Calculations on Pb3Si (space group No. 115) with PET-OMAD-S (machine-learned potential) yield a formation energy of 0.38 eV atom⁻¹.